Compound	Space group	Method	Result
BaPtAgIn	R3m	DFT-r2SCAN	average Bader volume per Ba atom 29.3 Å3; average Bader volume per Pt atom 29.6 Å3; average Bader volume per Ag atom 25.4 Å3; average Bader volume per In atom 24.1 Å3
Zr2VAlN	P4/mmm, no. 123	DFT-r2SCAN	average Bader volume per Zr atom 15.6 Å3; average Bader volume per V atom 14.1 Å3; average Bader volume per Al atom 22.5 Å3; average Bader volume per N atom 11.3 Å3
Ni3PdPt12	P4/mmm, no. 123	DFT-r2SCAN	average Bader volume per Ni atom 9.8 Å3; average Bader volume per Pd atom 13.5 Å3; average Bader volume per Pt atom 15.8 Å3
Ta2WAu	Cmmm, no. 65	DFT-r2SCAN	average Bader volume per Ta atom 15.5 Å3; average Bader volume per W atom 18.0 Å3; average Bader volume per Au atom 19.5 Å3
La5CuS8	I-4	DFT-r2SCAN	average Bader volume per La atom 20.3 Å3; average Bader volume per Cu atom 15.5 Å3; average Bader volume per S atom 26.4 Å3
La8Ag	I4/mmm, no. 139	DFT-r2SCAN	average Bader volume per La atom 33.9 Å3; average Bader volume per Ag atom 34.9 Å3
C11H8Fe2O7Te2	P-1, no. 2	r2SCAN+rVV10	average Bader volume per Fe atom 10.4 Å3; average Bader volume per H atom 6.3 Å3; average Bader volume per C atom 9.4 Å3; average Bader volume per O atom 19.0 Å3; average Bader volume per Te atom 33.9 Å3
CrNbSe4	P-6m2, no. 187	r2SCAN+rVV10	average Bader volume per Cr atom 10.5 Å3; average Bader volume per Nb atom 13.7 Å3; average Bader volume per Se atom 26.3 Å3
LaRuGeO	P4/nmm, no. 129	r2SCAN+rVV10	average Bader volume per La atom 19.8 Å3; average Bader volume per Ru atom 19.5 Å3; average Bader volume per Ge atom 20.1 Å3; average Bader volume per O atom 14.1 Å3
BaCa2Cu2Ge2	R-3m, no. 166	DFT-r2SCAN	average Bader volume per Ba atom 28.9 Å3; average Bader volume per Ca atom 15.6 Å3; average Bader volume per Cu atom 22.4 Å3; average Bader volume per Ge atom 33.8 Å3
Rb2HgHfI6	R-3, no. 148	r2SCAN+rVV10	average Bader volume per Rb atom 32.2 Å3; average Bader volume per Hg atom 39.8 Å3; average Bader volume per Hf atom 14.1 Å3; average Bader volume per I atom 50.0 Å3
Ca2ScIrO6	C2/m, no. 12	DFT-r2SCAN	average Bader volume per Ca atom 11.9 Å3; average Bader volume per Sc atom 8.1 Å3; average Bader volume per Ir atom 11.0 Å3; average Bader volume per O atom 12.8 Å3